First-principles data

Ca2Pd3Bi2 (space group C2/m) by r2SCAN -> E_f -0.7 eV per atom
Sr6PtAu5 (space group Cmmm) by r2SCAN -> E_f -0.8 eV per atom
Y5ScAu6 (space group Immm) by r2SCAN -> E_f -0.9 eV per atom
AgMoO2(PO4) (space group P21/c) by r2SCAN -> E_f -1.9 eV per atom
LaAu4Ga2Al (space group R-3m) by r2SCAN -> E_f -0.5 eV per atom
MgCu2Zn4 (space group I4/mmm) by r2SCAN -> E_f -0.1 eV per atom
Cs2Ti5O11 (space group C2/m) by r2SCAN -> E_f -3.1 eV per atom
Cu3Au5 (space group Cmmm) by r2SCAN -> E_f 0.0 eV per atom
Li10AuN3 (space group P-6m2) by r2SCAN -> E_f -0.5 eV per atom
KLiPaSe3 (space group P21/m) by r2SCAN+rVV10 -> E_f -1.6 eV per atom
La2C2O (space group C2/c) by r2SCAN -> E_f -1.4 eV per atom
Mn3Ni12Sb (space group P4/mmm) by r2SCAN -> E_f -0.2 eV per atom
TiNbMnRu (space group P4mm) by r2SCAN -> E_f -0.4 eV per atom
KCuPO4 (space group Pbca) by r2SCAN -> E_f -2.0 eV per atom
Na3CeSc2S6 (space group C2/m) by r2SCAN -> E_f -2.0 eV per atom
Ti2WO6 (space group C2/m) by r2SCAN+U -> E_f -2.8 eV per atom